Computed values

Within DFT-PBEsol, MgY2Pd3 in P4/mmm (remark: doubtful: the k-mesh, or the interpolation on it, may be too coarse) is found to have a DOS near E_F (about ±0.2 eV) of 0.478 states/eV per atom.